{"compound": "Cu adatom on the Al-terminated (110) surface of C2/m CuAl", "system": "ideal cleavage, energetically preferred termination, indexed in the cell with β = 125°", "method": "r²SCAN", "remark": "not checked against measurements; its lowest form is Cu on Al's site plus Al adatom; this ideal face wouldn't be stable in equilibrium", "Vineyard attempt frequency (along [1-10]) [THz]": 25, "magnitude of the saddle's imaginary frequency (along [1-10]) [THz]": 2.0}